First-principles data

Calculations on an O atom (bonded to 1 In and 3 Zn; to 1 In and 2 Zn without the defect; 3.33 Å from the defect) at an O vacancy holding two H (charge +2; as one H on metal and a hydroxyl; the missing O was bonded to 2 In and 2 Zn; nearest metals Zn at 1.9 Å, Zn at 2.0 Å, In at 2.3 Å, In at 2.7 Å and Ga at 3.5 Å) in amorphous InGaZnO4 of low density (5.24 g/cm³) with DFT (r2SCAN) (remark: such values missed their lab check; a learned potential made the glass) yield a quadrupole coupling C_Q of ¹⁷O of 2.12 MHz and a field-gradient asymmetry η of 0.74.